DFT results

double perovskite TiNiLa2O6 by DFT-PBEsol → lowest optical phonon at the zone centre (negative if imaginary) 79.12 cm⁻¹
Sn2PtS6 (C2/m) by rev-vdW-DF2 → lowest optical phonon at the zone centre (negative if imaginary) 64.51 cm⁻¹
monoclinic NiSiO3 (C2/c, no. 15) by rigid-ion Morse (force field) → lowest optical phonon at the zone centre (negative if imaginary) 102.0 cm⁻¹
trigonal In6PtSr2 (P-3m1, no. 164) by DFT-PBEsol → lowest optical phonon at the zone centre (negative if imaginary) 35.71 cm⁻¹
tetragonal AlAgCoTi (P4mm, no. 99) by DFT-PBEsol → lowest optical phonon at the zone centre (negative if imaginary) 105.4 cm⁻¹
rhombohedral PtMg2Sr (R3m, no. 160) by DFT-PBEsol → lowest optical phonon at the zone centre (negative if imaginary) 75.96 cm⁻¹
tetragonal SnCuAg2Se4 (I-4, no. 82) by DFT-PBEsol → lowest optical phonon at the zone centre (negative if imaginary) 35.22 cm⁻¹
tetragonal PtCoZr4 (P4/mcc, no. 124) by PET-OMat-S (machine-learned potential) → lowest optical phonon at the zone centre (negative if imaginary) 85.21 cm⁻¹
trigonal Mg5CaAs4 (P-3m1, no. 164) by DFT-PBEsol → lowest optical phonon at the zone centre (negative if imaginary) 63.81 cm⁻¹
tetragonal NaCsPo (P4/nmm, no. 129) by PET-MAD-S 1.6 (machine-learned potential) → lowest optical phonon at the zone centre (negative if imaginary) 39.22 cm⁻¹
monoclinic FeZr2Si2 (C2/m, no. 12) by SevenNet-0 (machine-learned potential) → lowest optical phonon at the zone centre (negative if imaginary) 101.6 cm⁻¹
trigonal Pb2NaRbAs2 (P3m1, no. 156) by DFT-PBEsol → lowest optical phonon at the zone centre (negative if imaginary) 28.33 cm⁻¹